Calculated properties

Task: estimate the optB88-vdW//r²SCAN+rVV10 result for the reaction [C2H5S]* + MoCl5 → Cl* + [C2H5S]MoCl4* at a full inhibitor layer of diethyl disulfide (bound by Et2S2 → 2 C2H5S*; 2.8 per nm²) on bare TiN(100) (1.78 nm² cell) (remark: not checked against measurements; the top may be a constrained point on the way into the layer).
Answer: apparent activation energy relative to the separated reactants -0.82 eV

Q: What does transition-state theory on optB88-vdW//r²SCAN+rVV10 give for the reaction [C6H5N]H* + MoO2Cl2 → [C6H5N]MoO2Cl* + HCl at a full inhibitor layer of aniline (bound by aniline → C6H6N* + H*; 1.7 per nm²), less one molecule per cell, on pristine amorphous HfO2 (supercell area 1.19 nm², p_gas = 10 Pa) (remark: not checked against measurements; one patch of a glass that a learned potential made; the reference layer relaxed to a lower form; with estimated vibrations)?
A: The log10 of the net rate per site in s⁻¹ at 250 °C, ignoring competing reactions is 4.2, the log10 of the net rate per site in s⁻¹ at 400 °C, ignoring competing reactions is 4.2 and the log10 of the net rate per site in s⁻¹ at 550 °C, ignoring competing reactions is 4.1.

Q: What does transition-state theory on rev-vdW-DF2//r²SCAN+rVV10 give for the reaction [C6H13S]* + HfCp(NMe2)3 → NMe2* + [C6H13S]Hf(C5H5)(NMe2)2 (HfCp(NMe2)3 = (cyclopentadienyl)tris(dimethylamido)hafnium) at a full inhibitor layer of hexanethiol (bound by HexSH → C6H13S* + ½ H2; 6.1 per nm²) on clean tungsten (110) surface (supercell area 1.48 nm², p_gas = 10 Pa) (remark: not checked against measurements; from a constrained structure, not a true saddle; with estimated vibrations)?
A: The log10 k_fwd (k_fwd in s⁻¹, adsorbed reactant) at 250 °C is -132.8.

Q: What does optB88-vdW//r²SCAN+rVV10 give for the reaction [C4H12NSi]* + CoCp(CO)2 → [C4H12NSi]Co(C5H5)(CO)* + CO (CoCp(CO)2 = dicarbonyl(cyclopentadienyl)cobalt) at a full inhibitor layer of bis(dimethylamino)dimethylsilane (bound by SiMe2(NMe2)2 + H* → SiC4H12N* + C2H7N; 2.1 per nm²) on amorphous SiO2 with 4.1×10¹⁴ OH/cm² (1.45 nm² supercell) (remark: not checked against measurements; one patch of a glass that a learned potential made; the slab has a lower form)?
A: The apparent activation energy relative to the separated reactants is 1.31 eV, the barrier height measured from the adsorbed state is 2.16 eV, the reaction energy from the separated reactants to the adsorbed products is 1.21 eV and the net reaction energy with reactants and products at infinite separation is 1.43 eV.